formula & case & functional & remark & result \\
\hline
clean Co(0001) surface & B atom (in B2H5; bonded to 3 H and B, and to 3 Co of the surface; one of 2 alike) of reacted B2H6 (split into B2H5 (on Co) and H (on Co)), at a coverage of 1.19/nm² & RPBE ΔSCF on r²SCAN+rVV10 geometries & its lab check passed, but had no case like this; other products may be lower & EB(B 1s) (EF = 0, calibrated to one experimental line) 189.00 eV \\
bare RuAl(110) & reacted SiH2(NMe2)2 (split into C4H12N2Si (on Al and Ru) and 2 × H (on Ru)), coverage 1.00 per nm² & r²SCAN on r²SCAN+rVV10 geometries & other products may be lower & Φ (with adsorbate) 3.82 eV \\